PBEsol predicts that O_{i}× in HfWC (hafnium tungsten carbide) [P3m1] (27-atom host supercell) (remark: doubtful: the average over energy may be far from the value at the Fermi level itself, and can even change the other way) has a mean density of states in a window of roughly ±0.4 eV centred on EF of 0.419 states/eV per atom.

vdW-DF-C09 predicts that a nanosheet of Cl2N2SbV [R3m] (1-layer-thick film) has a mean density of states in a window of roughly ±0.2 eV centred on EF of 0.389 states/eV per atom, a spin polarisation near the Fermi level of 16.93 % and a maximum atom-resolved spin moment of 0.327 μ_B.

r2SCAN+D3(BJ) predicts that Va_{P}× (next to 3 Al and 1 Ga) in InGaAlP3 (indium gallium aluminum phosphide) [P3m1] (36-atom host supercell) (remark: doubtful) has a net magnetic moment of the simulation cell (spin only) of 0.333 μ_B and a maximum atom-resolved spin moment of 0.030 μ_B.

PBEsol gives Mo_{Ru}× in V2MoRu intermetallic [Fm-3m] (32-atom supercell, elemental reference states) a formation energy of 0.40 eV.

PET-OMat-S (machine-learned potential) gives Hf4Zr2C5N [Pm] a volume of 12.6 Å^3/atom.

r2SCAN predicts that MoN (molybdenum mononitride) [P6_3/mmc] has a mean density of states in a window of roughly ±0.4 eV centred on EF of 0.383 states/eV per atom.

PBE predicts that a vanadium dopant on a titanium site (site 2 of 3) in C2SiTi [P3m1] (on 1 of 12 sublattice sites) (remark: doubtful: it includes the strain energy of another functional's geometry) has a substitution energy of 0.77 eV.

MACE-MPA-0 (machine-learned potential) gives CdO6SnTiZn [R3] an elastic stiffness coefficient c44 of 24.13 GPa, a Γ-point frequency of the computational cell's topmost phonon branch of 673.9 cm^-1 and a mixing enthalpy with respect to R3 Cd2TiSnO6 and R3 Zn2TiSnO6 of 1.423 meV/atom.

rev-vdW-DF2 gives Bi2S11Sb6Se [Pm] a formation energy from the elements of -0.38 eV/atom.

LDA predicts that Cl_{Se} in a sheet of MoSSe (12.5% Cl doping) has an ionization energy of 4.34 eV.

PBEsol gives Zn substituting for In in Nb4InC3 [P63/mmc] (16.7% Zn) a mean density of states in a window of roughly ±0.4 eV centred on EF of 0.246 states/eV per atom.

r2SCAN gives a (110) slab of Mn2GaAl intermetallic [Pmmm] (8.7-Å-thick slab) a work function Φ of 4.67 eV.

PBE predicts that Ga3AlP4 [Amm2] has a hole eff. mass (directional harmonic avg.) of 0.244 m₀.

HSE06@PBE gives the alpha-gallium oxide(0001) surface (11.2-Å-thick slab) an electron affinity (EA) of 3.63 eV. In experiments on Ga2O3 (C2/m), the electron affinity is 4 eV (approximate).

PET-MAD-S 1.6 (machine-learned potential) gives TiNb2MoN4 (titanium niobium molybdenum nitride) [P-3m1] a G_VRH of 187.8 GPa, an isotropic Young's modulus in the Voigt–Reuss–Hill (VRH) scheme of 456.2 GPa, an elastic stiffness coefficient c11 of 463.8 GPa, an elastic stiffness coefficient c12 of 135.4 GPa, an elastic stiffness coefficient c13 of 152.7 GPa and an elastic stiffness coefficient c33 of 605.9 GPa.

MACE-MPA-0 (machine-learned potential) gives H_{i}× in B4 magnesium oxide (supercell of 48 atoms, under oxygen-rich conditions) a formation energy of 1.15 eV.